First-principles data

Task: estimate the DFT (LDA) result for monoclinic GaAl3N3P (Cm, No. 8).
Answer: density of states within about 0.2 eV of the Fermi level 0.044 states/eV per atom

Task: estimate the DFT-r2SCAN result for rhombohedral SrNiCuZn (R3m, No. 160).
Answer: density of states within about 0.2 eV of the Fermi level 0.488 states/eV per atom and mean Fermi velocity 5.170 10⁵ m/s

Q: What does DFT-HSE06 give for tetragonal Nb2IrZn (P4/mmm, No. 123)?
A: The density of states within about 0.2 eV of the Fermi level is 0.637 states/eV per atom and the mean Fermi velocity is 5.459 10⁵ m/s.

Q: What does MS2 give for trigonal TaSi2C3 (P3m1, No. 156)?
A: The density of states within about 0.2 eV of the Fermi level is 0.388 states/eV per atom.

Q: What does HSEsol give for orthorhombic W3Mo5 (Fmmm, No. 69)?
A: The density of states within about 0.2 eV of the Fermi level is 0.446 states/eV per atom.

Task: estimate the r²SCAN+rVV10 result for tetragonal MgTaN2 (I4_1/amd, No. 141).
Answer: density of states within about 0.2 eV of the Fermi level 0.201 states/eV per atom

Q: What does DFT-PBEsol give for CdCu (P-6m2)?
A: The density of states within about 0.2 eV of the Fermi level is 0.311 states/eV per atom, the mean Fermi velocity is 11.59 10⁵ m/s, the shear modulus (Hill average) is 32.51 GPa, the Young's modulus (Hill average) is 88.43 GPa, the elastic constant C11 is 129.8 GPa and the elastic constant C12 is 90.54 GPa.

Task: estimate the mBEEF result for tetragonal Sc2PSe (P4/mmm, No. 123) (in the unit cell of Sc2AsSe).
Answer: density of states within about 0.2 eV of the Fermi level 0.408 states/eV per atom and mean Fermi velocity 6.115 10⁵ m/s